- orthorhombic C₂O₂N₂Br₂ (P2₁2₁2₁): r2SCAN+rVV10 minimum oxygen–nitrogen bond distance d_min 1.22 Å, minimum carbon–nitrogen bond distance d_min 1.30 Å, minimum carbon–bromine bond distance d_min 1.83 Å
- triclinic Bi₂MgCrO₆ (P1̄): r2SCAN+U electronic density of states N(EF) with SO coupling 0.09 per eV per atom
- tetragonal HfFe₂Al₅ (I4/mmm): r2SCAN crystallographic density Dx 5.99 g/cc
- Ba2GeO4 (Pna21): r2SCAN electron effective mass mn* (density of states) 0.43 m₀, effective density of states at the conduction band edge at room temperature 7e+18 cm⁻³, spacing of the two lowest CBs 0.38 eV, hole mass 15 m₀, density of states effective mass of holes 9.6 m₀, effective DOS Nv (T = 300 K) 7.5e+20 cm⁻³
- rhombohedral Ca₂Pt₃In (R3̄m): r2SCAN average atomic basin volume of calcium from Bader analysis 13.4 Å³, average atomic basin volume of platinum from Bader analysis 24.7 Å³, average atomic basin volume of indium from Bader analysis 18.5 Å³
- monoclinic Ba₅CaTe₆ (C2/m): r2SCAN+rVV10 shifted to the HSE06 gap calculated optical absorption onset relative to Eg 0.44 eV, threshold energy for direct absorption of 10 per micrometer 2.92 eV, direct absorption coefficient at 589 nm 0.00 per μm, limiting efficiency of a 0.5-micrometre-thick solar cell based on the direct absorption spectrum 7.0 %
- tetragonal CuGa₂Se₄ (I4̄2m): r2SCAN R at λ = 450 nm 22 %, R at λ = 550 nm 16 %, R at λ = 633 nm 14 %, R at λ = 650 nm 13 %
- tetragonal Zr₂PdBe₂ (P4/mbm): r2SCAN shortest Be–Be bond length 2.23 Å, minimum palladium–beryllium bond distance d_min 2.55 Å, minimum zirconium–beryllium bond distance d_min 2.63 Å
- tetragonal LaAuZn₂Ge (I4mm): r2SCAN La 5d partial density of states at the Fermi level per eV per La atom 0.88, La 4f partial density of states at the Fermi level per eV per La atom 0.11, Au 5d partial density of states at the Fermi level per eV per Au atom 0.075, Zn 3d partial density of states at the Fermi level per eV per Zn atom 0.008, Ge 4s partial density of states at the Fermi level per eV per Ge atom 0.029, Ge 4p partial density of states at the Fermi level per eV per Ge atom 0.23
- monoclinic RbC₄O₃SF₉ (P2₁/c): r2SCAN with spin–orbit coupling spin splitting of the valence band 0.00 meV, α (VB spin splitting) 0.00 eV Å, spin splitting of the conduction band 0.00 meV, conduction-band spin-splitting constant α 0.00 eV Å
- hexagonal MnTa₃S₆ (P6₃22): r2SCAN Mn 3d orbital occupancy per atom 5.3, band center ε_3d − EF of occupied Mn states -3.36 eV, Ta 5d orbital occupancy per atom 4.0, S 3p orbital occupancy per atom 4.5, band center ε_3p − EF of occupied S states -4.12 eV
- trigonal ordered NiI₀.₅Br₁.₅ (P3̄m1): r2SCAN+U+rVV10 mn* parallel to the (001) plane 3.2 m₀
- tetragonal Y₂Ni₄SbAs₃ (P4̄m2): r2SCAN unscreened Drude plasma energy 3.51 eV, lowest volume plasmon energy Ep 17.49 eV, total solar absorptance of an opaque surface 46 %, fraction of daylight transmitted by a 10-nm-thick film 27 %, bandwidth of hyperbolic dispersion 0.00 eV, average interband ε₂ between 800 and 2500 nm 30
- tetragonal CaCu₂O₄ (I4₁/a): r2SCAN C16 22.4 GPa
- tetragonal Ta₂Pd₉Te (P4/mmm): r2SCAN real part of the dielectric function at 633 nm 6.5, ε″(633 nm) 31
- triclinic Cu₂FeSbO₆ (P1): r2SCAN+U bulk modulus 178 GPa